Computed values

[DFT-LDA] ordered Mg0.75Zn1.25Ge [P-43m, cubic] (remark: doubtful: it includes the strain energy of another functional's geometry): mixing energy relative to Mg2Ge and Zn2Ge in the Fm-3m structure = -10.70 meV/atom